Simulation summary

Ta2CO in P4/mmm was studied in SevenNet-0 (machine-learned potential), where its V/N equals 11 Å3/atom.